Calculated properties

formula & system & functional & length of the shortest iridium–iridium bond [angstrom] & longest Ir-Ir bond distance [angstrom] & d(Ir–O_ads) [angstrom] \\
\hline
clean Ir(111) surface & surface Ir atom (bonded to 9 Ir, and to O of the adsorbate; level with the adsorbate-free surface's top heavy atom) beside intact adsorbed H2O, adsorbate coverage of 0.98 per nm² & r²SCAN+rVV10 & 2.69 & 2.74 & 2.26 \\